{"formula": "pristine W(110) compared with an amorphous Si₃N₄ surface carrying 4.3 NH₂ and 4.3 NH groups per nm²", "case": "initial uptake of MoOF4 after the inhibitor (dimethylamino)trimethylsilane (100 Pa; a layer with a one-molecule gap in each cell wherever it stays), precursor gas at 10 Pa", "xc": "transition-state theory on r2SCAN+rVV10 (no better than guessing on published processes)", "remark": "this method missed its lab check on sticking probabilities; first steps on ideal surfaces, not a film's selectivity; one patch of a glass that a learned potential made; the slab has a lower form; this approach missed its lab check on selectivity; uptake on W(110) may be too high", "log10 of the uptake rate ratio of W(110) to Si₃N₄ at 250 °C": 0.0, "log10 of the uptake rate ratio of W(110) to Si₃N₄ at 400 °C": 0.0, "log10 of the uptake rate ratio of W(110) to Si₃N₄ at 550 °C": 0.1}